DFT results

When a (11-20) slab of Ga₂Al₂P₃As (No. 156) (7.8 Å film) is calculated with HISS+SOC, the ionization energy is 6.30 eV.

When a (100) slab of orthorhombic AgInSe₂ (3.7 Å film) is calculated with HSE06, the ionization energy is 6.34 eV.

We ran r2SCAN+D3(BJ) on a sheet of ScSbS3 (P21/m) (1 layer) and found that its ionization energy is 5.80 eV.

We ran HSE06 on a (11-20) slab of KZnP (No. 194) (10.1 Å film) and found that its ionization energy is 4.32 eV.

When a (11-20) slab of SrCaNCl (No. 160) (3.7 Å film) is calculated with SCAN+rVV10, the ionization energy is 2.66 eV.

When a (100) slab of CuTa₂O₆ (No. 44) (8.5 Å film) is calculated with HSEsol, the ionization energy is 8.09 eV.

When the (11-20) surface of CaMg5As4 (P-3m1) (8.6 Å film) is calculated with SG4, the ionization energy is 4.22 eV.

We ran revTPSS on a 2D sheet of Pd₂Se₃ (No. 63) (1 layer) and found that its ionization energy is 4.75 eV.

When a (11-20) slab of SrNiH₆ (No. 166) (11.6 Å film) is calculated with HSEsol+SOC, the ionization energy is 6.15 eV.

We ran HISS on a (010) slab of Tl₂HgSe₂ (No. 55) (17.1 Å film) and found that its ionization energy is 5.70 eV.

We ran HISS on a 2D sheet of YHBrI (No. 186) (1 layer) (remark: doubtful) and found that its ionization energy is 7.05 eV.

When a (100) slab of Cu₂Ge₃O₈ (No. 12) (9.6 Å film) is calculated with r2SCAN+D3(BJ)-ATM (remark: not the ground state), the ionization energy is 6.26 eV.